{"compound": "ordered PbSe0.5S0.5", "space_group": "P-4m2, tetragonal", "method": "DFT-PBEsol", "remark": "without LO-TO splitting", "top zone-centre optical mode [cm^-1]": 197}